Computed values

Ti3Te [No. 223], +1% uniaxial strain parallel to [001] by MS-PBEl -> electronic density of states near the Fermi level (within about 0.2 eV) 1.461 states/eV per atom, ΔE vs. the undeformed cell 0.979 meV/atom, uniaxial normal stress (compression negative) 1.925 GPa
TbPtAs [No. 216] by PET-OMat-S (machine-learned potential) (remark: without LO-TO splitting) -> top zone-centre optical mode 156 cm^-1